monoclinic O₆Pt₂Sr₃ (C2/c, #15), (111) surface, outermost layer Sr, subsurface Sr and 2 O by r2SCAN => surface energy γ 0.89 J/m²
orthorhombic FePt₃V₂ (Cmmm, #65), (010) surface, outermost layer VPt, subsurface FePt by r2SCAN => surface energy γ 2.50 J/m²